Computed values

When Bi2PmK3Se6 (space group C2/m, monoclinic) is calculated with r²SCAN+rVV10, the volume per atom is 30.0 Å3/atom. We ran DFT-r2SCAN on orthorhombic CoMnSi (space group Pnma, orthorhombic) and found that its interband part of Im ε(ω) at a photon energy of 0.5 eV is 16, its interband part of Im ε(ω) at a photon energy of 0.75 eV is 20, its interband part of Im ε(ω) at a photon energy of 1 eV is 27, its interband part of Im ε(ω) at a photon energy of 1.25 eV is 28, its interband part of Im ε(ω) at a photon energy of 1.5 eV is 29 and its interband part of Im ε(ω) at a photon energy of 2 eV is 25. When Ni4Zr5P4 (space group I4/m, tetragonal) is calculated with DFT-r2SCAN, the mean Bader basin volume V_Bader of Zr is 14.6 Å³, the mean Bader basin volume V_Bader of Ni is 11.9 Å³ and the mean Bader basin volume V_Bader of P is 17.9 Å³. We ran DFT-r2SCAN on EuC6 (space group P63/mmc) (remark: metallic, and in good metals electrons carry most of the heat) and found that its κe at 300 K (Wiedemann–Franz, PBEsol) is 20 W/m·K, its B/G ratio is 1.48, its longitudinal sound velocity is 7.95 km s⁻¹, its transverse elastic wave velocity vt is 4.74 km s⁻¹, its average sound velocity is 5.24 km s⁻¹, its Debye temperature TD is 702 K and its κ_min is 2.0 W/m·K. When Pt6Ba2SiSb (space group C2/m, monoclinic) is calculated with DFT-r2SCAN, the electric field gradient (EFG) Vzz at barium nuclei is 4.81 ×10²¹ V/m², the Ba-site field-gradient asymmetry parameter is 0.78, the modulus of the barium nuclear quadrupole coupling e²Qq/h is 27.5 MHz, the highest ν_NQR(Ba) is 15.0 MHz, the electric field gradient (EFG) Vzz at silicon nuclei is -3.29 ×10²¹ V/m² and the Si-site field-gradient asymmetry parameter is 0.30. We ran r²SCAN+rVV10 on LiKCs2Se2 (space group Ibam, orthorhombic) and found that its electron DOS mass mde is 0.30 mₑ, its effective density of states in the conduction band at 300 K is 4.1e+18 per cm³, its gap to the next-higher conduction band is 0.10 eV, its mh is 2.1 mₑ, its density of states effective mass of holes is 5.6 mₑ and its valence-band effective DOS at 300 K is 3.3e+20 per cm³. When IrRhP6 (space group C2/m, monoclinic) is calculated with DFT-HSE06, the calculated energy gap is 0.25 eV. When PdY3Si3 (space group C2/m, monoclinic) is calculated with DFT-r2SCAN, the N(EF) is 0.45 per eV per atom. We ran DFT-r2SCAN on Zn2Ba2As2O (space group C2/m, monoclinic) and found that its elastic shear modulus is 33.0 GPa, its elastic modulus is 82.8 GPa, its Poisson ratio (ν) is 0.25, its mass per unit volume is 5.95 g cm⁻³, its bulk modulus B is 55.3 GPa and its elastic anisotropy index Aᵁ is 0.47. We ran DFT-r2SCAN on CsSb2F7 (space group C2/c, monoclinic) and found that its r2SCAN Eg w/o SOC is 4.84 eV. We ran r²SCAN+rVV10 on AlBa2AsSe5 (space group Pnma, orthorhombic) and found that its modulus of the aluminum nuclear quadrupole coupling e²Qq/h is 4.71 MHz, its highest ν_NQR(Al) is 1.27 MHz, its electric field gradient (EFG) Vzz at arsenic nuclei is -13.6 ×10²¹ V/m², its As-site field-gradient asymmetry parameter is 0.30, its modulus of the arsenic nuclear quadrupole coupling e²Qq/h is 102 MHz and its highest ν_NQR(As) is 52.0 MHz. When Ag6YGe2 (space group P4/mmm, tetragonal) is calculated with DFT-r2SCAN, the ħω_p is 5.08 eV, the root-mean-square Fermi velocity is 7.54 ×10⁵ m/s, the ρ0 × λ is 15.3 ×10⁻¹⁶ Ω m², the min. plasma freq. is 4.75 eV, the max. plasma freq. is 5.68 eV and the resistivity scaling figure of merit ρλ for the best axis is 12.6 ×10⁻¹⁶ Ω m².